Calculations on an As dopant on a Ge site (site 5 of 6) in Ge6C (C2/m) (1 out of 24) with DFT (PBEsol) yield a density of states within about 0.4 eV of the Fermi energy of 0.113 states/eV per atom.
Calculations on a Bi dopant on a Ge site (next to 6 Hf and 3 Pd) in HfPdGe (P31m) (1 out of 9) with r2SCAN meta-GGA yield a substitutional energy of 2.05 eV.